Calculated properties

Compound & Symmetry & Case & Functional & Remark & Result & measured \\
\hline
CHf8O24Sr8 & Pm & nonmagnetic calculation & r²SCAN & - & volume 13.6 Å³ per atom & - \\
tetragonal chalcocite (copper(I) sulfide) & - & - & HSE06 & - & net moment 0.00 μB per atom & - \\
BaPt2Ga3 & Cmcm & - & r²SCAN & - & bulk modulus 102 GPa & - \\
Co10Ga3La & Fmm2 & - & r²SCAN & - & density 8.38 g/cm³; energy above competing phases 74 meV/atom; cohesive energy 4.39 eV/atom; states at Fermi level 0.76 per eV per atom & - \\
wadsleyite (Mg2SiO4) & Imma & interstitial Ne & r²SCAN & - & binding energy of one added Ne atom -3.97 eV; volume that one added Ne atom takes up 11.9 Å³; change of the cell's net moment with one Ne atom added 0.00 μB & - \\
Co4Pd3 & R-3m & - & r²SCAN & - & shear modulus 81 GPa; Young's modulus 214 GPa & - \\
orthorhombic Ni3Sb & - & - & r²SCAN & - & energy of formation -0.09 eV per atom & formation enthalpy = -75.3 kJ/mol, or -0.195 eV/atom (δ) \\
AlCu2GaS4 & I-4 & - & r2SCAN+rVV10 & - & elongation of the equilibrium shape 1.26; flatness of the equilibrium shape 1; share of the equilibrium shape on its main form of face 53 %; mean surface energy of the equilibrium shape 0.76 J/m²; formation energy of a 5 nm particle -0.726 eV per atom; sphericity of the equilibrium shape 0.92 & - \\
S3SnSr & Pnma & - & r²SCAN & - & binding energy of a hydrogen-like donor 43.8 meV; orbital radius of a hydrogen-like donor 9.7 Å; static permittivity that screens a point charge 16.8 & - \\
SSbY2 & Pnma & - & PBEsol & - & volume 25.3 Å³ per atom & - \\
Ni3RhGe8 & Pm-3m & (110) surface, no spin & RPBE & - & surface energy 0.67 J/m² & - \\
Cu2GeS2Te & Imm2 & Ni_Cu & r2SCAN, against HSE06's band edges & - & defect's donor level, below the conduction-band bottom 0.65 eV; defect's deepest level, from the nearer band edge 0.35 eV; defect's acceptor level, above the valence-band top 0.94 eV; defect's classical barrier to capture 0.44 eV; peak energy of the acceptor's emission 0.51 eV & - \\
Cu2CdGeTe4 & I-42m & (102) surface & r2SCAN+rVV10 & - & surface energy 0.50 J/m² & - \\
Nb3Ta4W & P4/mmm & - & r²SCAN & - & shear modulus 48 GPa; Young's modulus 134 GPa & - \\
Co2IrSc5 & I4/mcm & - & r²SCAN & - & largest atomic moment 0.81 μB; magnetisation 0.00 T; size of the spin polarisation at Fermi level 0.00 %; lead of parallel spins over the best other order -4 meV per magnetic atom & - \\
RbCdGe & P21/c & (011) surface & r²SCAN & - & surface energy 0.30 J/m² & - \\
scandium oxide & R-3c & Na_i & SCAN & - & volume that one added Na atom takes up 10.2 Å³; change of the cell's net moment with one Na atom added 0.99 μB & - \\
CoDySi2(131) slab & Cmcm & - & r²SCAN & - & adsorption energy of whole NH3 in r2SCAN -1.12 eV & - \\
Cu2GaSe3 & Cc & - & r2SCAN+rVV10 & - & volume 21.0 Å³ per atom & - \\
niobium indium carbide MAX phase & - & - & r²SCAN & - & elongation of the equilibrium shape 1.1; flatness of the equilibrium shape 1; share of the equilibrium shape on its main form of face 43 %; mean surface energy of the equilibrium shape 1.94 J/m²; formation energy of a 5 nm particle -0.277 eV per atom; sphericity of the equilibrium shape 0.93 & - \\
Li3NiO12Sb4 & P1 & - & r²SCAN & - & density 5.87 g/cm³; energy above competing phases 69 meV/atom; cohesive energy 4.35 eV/atom; states at Fermi level 0.07 per eV per atom & - \\
LiTe6Zr3 & P-3m1 & - & r²SCAN & - & bulk modulus 26 GPa & - \\
CaFeLaO6Sb & P1 & - & r2SCAN+U & - & density 5.94 g/cm³; energy above competing phases 21 meV/atom & - \\
NdO8RbW2 & C2/c & - & r²SCAN & - & density 7.14 g/cm³; energy above competing phases -35 meV/atom & - \\
calcium indate & Pnma & - & HSEsol & - & net moment 0.00 μB per atom & - \\
Ga31O48Y(110) slab & P1 & - & r²SCAN & - & surface energy 1.36 J/m² & - \\
Bi5KNb4O18(010) slab & Cm & - & r2SCAN+rVV10 & from the mean of two faces 2.6 eV apart & semilocal electron affinity 2.72 eV; semilocal ionisation energy 5.83 eV & - \\
Ga4Al2O9 & C2/m & neutral O vacancy & HSE06 & - & change of the net moment by a vacancy 0.00 μB & - \\
CNTa4 & C2/m & - & r²SCAN & - & resistivity times mean free path 11.4 10⁻¹⁶ Ω m²; resistivity times mean free path, along the best axis 10.2 10⁻¹⁶ Ω m²; resistivity times mean free path, along the worst axis 12.2 10⁻¹⁶ Ω m²; spin polarisation of the current, negative for the minority spin 0.00 % & - \\
Cr3Si-type trimolybdenum silicide(221) slab & - & - & r2SCAN+rVV10 & - & work function 4.26 eV & - \\
Dy2Nb3Si4 & Pnma & - & r²SCAN & 4f levels left out & calculated band gap 0.00 eV & - \\
AuLa3Pt8 & R3m & - & r²SCAN & - & elongation of the equilibrium shape 1; flatness of the equilibrium shape 1.136; share of the equilibrium shape on its main form of face 23 %; mean surface energy of the equilibrium shape 1.38 J/m²; formation energy of a 5 nm particle -0.819 eV per atom; sphericity of the equilibrium shape 0.95 & - \\